The (Ti_Hf–Sc_Hf) defect complex in m-hafnium oxide (charge 0, spin 1/2, about C1 symmetry, nucleus: O with 3 Hf at 2.05 to 2.20 Å, 2.6 Å from the atom with the most spin) was studied in PBEsol on HSE06 geometries (remark: a lower, rearranged state exists), where its isotropic ¹⁷O hyperfine coupling a equals -10.5 MHz, its axial ¹⁷O hyperfine coupling b (A∥ = a + 2b) equals -17.2 MHz, its quadrupole coupling eQVzz/h of ¹⁷O equals -1.93 MHz and its net spin on the atom (in its Voronoi cell) equals 0.111 electrons.